monoclinic HfO2 (P21/c), Pb on Hf's site, net spin 0 μB at charge 0 and 1 μB at charge -1
functional: HSE06 hybrid DFT
remark: one charge is never the lowest (negative U); such values missed their lab check
emission FWHM at 0 K for electron capture in charge state 0: 0.62 eV

Si, Ta<sub>i</sub> center, net spin moment: 3 μB for charge +2, 2 μB for charge +1
functional: r2SCAN meta-GGA
remark: the spin is unsure; such values missed their lab check
emission FWHM at 0 K for electron capture in charge state +2: 0.10 eV

β-Ga2O3 (C2/m), interstitial Ga, net spin 0 μB at charge +3 and 1 μB at charge +2
functional: r2SCAN meta-GGA
remark: one charge is never the lowest (negative U); the host also self-traps holes; such values missed their lab check
emission FWHM at 0 K for hole capture in charge state +2: 0.60 eV

beta-Si<sub>3</sub>N<sub>4</sub> (P6<sub>3</sub>/m, no. 176), As<sub>N</sub> center, N site type: 3 × Si at mean 1.74 Å, spin polarization 0 μB at q = -2 and 1 μB at q = -3
functional: HISS
remark: it has rearranged away from the named sites; one charge is never the lowest (negative U); such values missed their lab check
emission FWHM at 0 K for hole capture in charge state -3: 0.52 eV

gallium nitride GaN, O<sub>i</sub> center, net spin moment: 1 μB for charge +1, 0 μB for charge 0
functional: HSE06 hybrid DFT
remark: the same atoms are lower as another defect; such values missed their lab check
emission FWHM at 0 K for electron capture in charge state +1: 0.33 eV

aluminum nitride AlN, C<sub>i</sub> center, net spin moment: 0 μB for charge +4, 1 μB for charge +3
functional: DD-r2SCAN
remark: one charge is never the lowest (negative U); the same atoms are lower as another defect; an unsure charge correction; such values missed their lab check
emission FWHM at 0 K for electron capture in charge state +4: 0.64 eV

diamond (C), Ni<sub>C</sub> center, net spin moment: 1 μB for charge +1, 2 μB for charge 0
functional: HSE06 hybrid DFT
remark: the spin is unsure; such values missed their lab check
emission FWHM at 0 K for hole capture in charge state 0: 0.23 eV

zinc-blende Si<sub>0.5</sub>Ge<sub>0.5</sub>, Pd<sub>Si</sub> center, atomically ordered alloy, net magnetization 1 μB/cell (q = +1), 0 μB/cell (q = 0)
functional: HSE06 hybrid DFT
remark: the same atoms are lower as another defect; the spin is unsure; such values missed their lab check
emission FWHM at 0 K for electron capture in charge state +1: 0.10 eV

monoclinic ZrO<sub>2</sub>, Vac<sub>O</sub> center, O site type: 4 × Zr at mean 2.21 Å, spin polarization 0 μB at q = 0 and 1 μB at q = -1
functional: HISS
remark: the host also self-traps holes; such values missed their lab check
emission FWHM at 0 K for hole capture in charge state -1: 0.50 eV

cubic In<sub>2</sub>O<sub>3</sub>, P<sub>O</sub> center, net spin moment: 1 μB for charge +4, 0 μB for charge +3
functional: DD-r2SCAN
remark: it has rearranged away from the named sites; one charge is never the lowest (negative U); one vibration describes it poorly; the host also self-traps holes; such values missed their lab check
emission FWHM at 0 K for hole capture in charge state +3: 0.34 eV

alpha-Al<sub>2</sub>O<sub>3</sub>, O<sub>i</sub> center, net spin moment: 2 μB for charge +2, 1 μB for charge +1
functional: DD-r2SCAN
remark: the same atoms are lower as another defect; the spin is unsure; such values missed their lab check
emission FWHM at 0 K for electron capture in charge state +2: 0.73 eV

indium gallium zinc oxide InGaZnO<sub>4</sub> (P2/m, no. 10), Au<sub>Ga</sub> center, ordered cations, spin moment of 1 μB in the +1 charge state and 0 μB in the 0 charge state
functional: HISS
remark: such values missed their lab check
emission FWHM at 0 K for electron capture in charge state +1: 0.47 eV